rhombohedral C2 Nb1 V1(10$\bar{1}$4) surface (R$\bar{3}$m, #166)
functional: r²SCAN
remark: on (10−14), O next to Nb, H to C
E$_{FS}$(H$_{2}$O dissociation, adjacent fragments, r²SCAN): -0.64 eV

trigonal Cs1 Hf6 N8 (P$\bar{3}$m1, #164)
functional: r2SCAN+rVV10
shear modulus of elasticity: 48 GPa
tensile modulus: 125 GPa

orthorhombic Ir1 Os2 W1(001) surface (Cmcm, #63), slab: large
functional: RPBE
E$_{ads}$(N) from RPBE: -1.03 eV
E$_{ads}$(O) from RPBE: -0.87 eV
DFT-RPBE ΔΔE_ads(N − O): -0.16 eV

rhombohedral Cu3 K3 Sb2 (R$\bar{3}$m, #166), neutral Cu vacancy ($\mathrm{V_{Cu}}$), in the copper-rich limit
functional: r²SCAN
E$_{form}$: 0.45 eV